Calculated properties

| crystal | system | theory | remark | shortest Ru-Ru bond distance [Å] | length of the longest ruthenium–ruthenium bond [Å] | ruthenium–molybdenum bond distance to the adsorbate [Å] |
|---|---|---|---|---|---|---|
| adsorbate-free Ru (0001) facet | surface Ru atom (bonded to 9 Ru, and to Mo of the adsorbate; level with the adsorbate-free surface's top heavy atom; one of 2 alike) beside intact adsorbed Mo(C6H6)2, adsorbed at a surface density of 0.99 × 10¹⁴ per cm² | r2SCAN+rVV10 | partly dissociated, with a bond stretched by over 18%; at best metastable, as a reacted form is lower | 2.59 | 2.87 | 2.53 |